Simulation summary

r²SCAN run on tetragonal Y₅ZnTe₄ (I4/m), (3 1 0)-oriented surface finished: work function = 3.26 eV
r2SCAN+DMFT at 600 K with a fixed double counting, paramagnetic, with an assumed rate for phonons run on orthorhombic CaFe₆Ga₆ (Immm) finished: resistivity at 600 K by DMFT = 151 μΩ cm, paramagnet's Seebeck coefficient at 600 K by DMFT = -6 μV/K
HSE06+D3 run on orthorhombic Nd₃AlO₆ (Cmc2₁) (remark: 4f levels left out) finished: calculated band gap = 5.83 eV
Boltzmann equation in r2SCAN+rVV10 run on tetragonal Cu₃GaTe₄ (I-42m), temperature: 300, grain: 20 (remark: without scattering by electrons; metallic, and in good metals electrons carry most of the heat; the lattice part leaves out scattering by electrons, so may be too high) finished: mean lattice thermal conductivity at 300 K by the Boltzmann equation in r2SCAN = 12.58 W/(m K), lattice thermal conductivity in its worst direction at 300 K by the Boltzmann equation in r2SCAN = 12.33 W/(m K), ratio of the best direction's lattice thermal conductivity to the worst's at 300 K by the Boltzmann equation in r2SCAN = 1.03, mean lattice thermal conductivity in r2SCAN with dispersion forces at 300 K in grains of 20 nm = 2.53 W/(m K)
HSE06 run on trigonal BaSr₂O₃ (P-3m1) finished: volume = 18.4 Å³ per atom
the Boltzmann equation for a metal (on r2SCAN's electron-phonon coupling, with PBEsol's spin-orbit correction) run on FeSi-type ZrSb finished: mean free path of electrons at 300 K in r2SCAN, with any correction for spin-orbit coupling = 8.5 nm, phonon-limited resistivity at 300 K in r2SCAN, with any correction for spin-orbit coupling = 24.04 μΩ cm, resistivity at 300 K of a square wire 8 nm wide in r2SCAN, with any correction for spin-orbit coupling = 45.2 μΩ cm, Drude lifetime of the electrons at 300 K = 14.4 fs, ratio of the highest to the lowest resistivity by direction in r2SCAN, with any correction for spin-orbit coupling = 1.00, phonon-limited resistivity at 300 K along the best direction in r2SCAN, with any correction for spin-orbit coupling = 24.04 μΩ cm
isotropic Eliashberg theory in r2SCAN run on orthorhombic palladium monogermanide finished: superconducting temperature by isotropic Eliashberg theory in r2SCAN, with any correction for spin-orbit coupling = 0.0 K
r²SCAN run on orthorhombic Zr₂TiN₃ (Immm) finished: volume = 11.3 Å³ per atom